DFT results

film of ErMg(111) on WSi₂(110) by r2SCAN+rVV10 → work of separation 2.82 J/m², shortest distance across 2.49 Å, contact potential -1.52 eV
CaI₂/WS₂ vdW heterojunction by r2SCAN+rVV10 with HSE06 band edges (remark: this method failed a lab check: barrier for holes) → hole barrier from the lower sheet into the upper 1.24 eV
Ca(100)/CuPN₂(101) by r2SCAN+rVV10 with HSE06 band edges (remark: this method failed a lab check: a barrier's change between two metals on one substrate) → electron barrier 1.67 eV, hole barrier 1.62 eV
MgSe₂(100)/cubic GaN(100) interface by r2SCAN+rVV10 with HSE06 band edges → valence offset (film less substrate) 1.67 eV, conduction offset (film less substrate) 1.33 eV